DFT results

We ran DFT-PBEsol on a (001)-oriented slab of Cu₂Mg₄Y₃ (approximately 8 Å thick, indexed in the ordered unit cell, with La on the outermost Y sites) and found that its calculated electronic band gap is 0.00 eV.